Calculated properties

formula, space group, theory, average net Bader charge per Rb atom [e], average net Bader charge per Mg atom [e], average net Bader charge per Np atom [e], average net Bader charge per Br atom [e]
Br6 Mg1 Np1 Rb1, #163, r²SCAN+U, 0.88, 1.72, 2.01, -0.77